La3MgAlS7 (space group P63) by a calculation of effective masses (r2SCAN on HSE06's structure, without spin-orbit coupling) → distance from the electrons' edge to the other spin's 0.00 eV, electrons' distance to the next band at their edge 0.41 eV, holes' least distance to the next band, among the states near their edge 0.00 eV, hole mass in the lightest direction 1.22 mₑ, hole mass in the heaviest direction 1.36 mₑ, distance from the holes' edge to the other spin's 0.00 eV